Formula	Symmetry	System	Method	Remark	Result
LaIrO4	P21/c, monoclinic	rhodium replacing iridium, sublattice concentration 1/4	hybrid DFT (HSE06)	-	spin polarization near the Fermi level -85.28 %; total spin moment ms of the cell 4 μ_B; largest local spin magnetic moment μ_spin 1.209 μ_B
(10-11) V4Cr surface	R-3m, rhombohedral	6.9 Å slab	r2SCAN+rVV10	-	WF 3.8 eV
(10-10) Ti2Ru3Ga surface	P-3m1, trigonal	11.1 Å slab	hybrid DFT (HSE06)	doubtful: it includes the strain energy of another functional's geometry	surface energy σ 2.8 J/m²
TiCu2Al	P63/mmc, hexagonal	manganese replacing copper, sublattice concentration 1/16	PET-OMat-S (machine-learned potential)	-	substitutional energy 0.2 eV
HfTi9Ge6	P312, trigonal	carbon replacing germanium, sublattice concentration 1/12	r2SCAN+SOC	doubtful: it includes the strain energy of another functional's geometry	substitutional energy 2.0 eV
FePd5Cu6	Immm	(001) surface, 11.5 Å film	WC	-	magnetic moment per atom 0.3 μ_B/atom
(0001) WNi3 surface	P63/mmc, hexagonal	6.3 Å slab	TM	-	DOS within ~0.2 eV of EF 0.675 states/eV per atom
zinc-blende GaAs	F-43m, cubic	chlorine replacing arsenic, sublattice concentration 1/27	r2SCAN+rVV10	doubtful	substitutional energy 1.6 eV
KCrS2	R3m, rhombohedral	neutral potassium self-interstitial, 28 atoms/cell	hybrid DFT (HSE06)	-	calculated widest gap in the density of states around EF 2.171 eV; calculated energy gap between occupied and unoccupied states 0.000 eV; total spin moment ms of the cell 22 μ_B; largest local spin magnetic moment μ_spin 3.307 μ_B
TiMo6	Fmmm	(010) surface, 11.1 Å film	EAM (force field)	-	surface energy σ 2.0 J/m²
Sr3NiPbO6	R-3c, rhombohedral	-	HSEsol	-	calculated widest gap in the density of states around EF 2.077 eV; calculated energy gap between occupied and unoccupied states 2.077 eV; largest local spin magnetic moment μ_spin 1.693 μ_B
WCr4Al	F-43m, cubic	neutral vacant tungsten site, 24 atoms/cell	DFT (PBEsol)	-	DOS within ~0.4 eV of EF 0.804 states/eV per atom